Computed values

compound	symmetry	case	functional	remark	Hf-177 isotropic HFCC [MHz]	¹⁷⁷Hf dipolar HFC A_dip (A∥ = A_iso + 2A_dip) [MHz]
monoclinic HfO2	P2_1/c	substitutional Lu impurity at the Hf site adjacent to a substitutional F impurity at the O site, charge -1, spin 1/2, on the O site with 3 Hf at a mean 2.08 Å, about C1 symmetry, nucleus: Hf with 7 O at 2.05 to 2.24 Å, 3.38 Å from the atom with the most spin	r2SCAN on HSE06 geometries	hardly checked against measurements for such a metal; the orbital term is left out, and may be large; the isotropic part lacks core polarization	14.3	-0.96